formula & space group & theory & mass per unit volume [g/cc] & cohesive energy (E$_{coh}$) [eV/atom] & electronic DOS g(E$_F$) [per eV per atom] \\
\hline
Mg2ReB4F & R-3m & DFT-r2SCAN & 6.35 & 5.12 & 0.446 \\